Calculated properties

La3Ni in #11 / r2SCAN / ρλ product along the least favorable axis: 25.6 ×10⁻¹⁶ Ω m² / transport spin polarization: 12 %
CaFeSi4O10 in P4/ncc / r2SCAN+U / electric field gradient (EFG) V_zz at silicon nuclei: -2.96 ×10²¹ V/m² / EFG asymmetry parameter η at the Si site: 0.30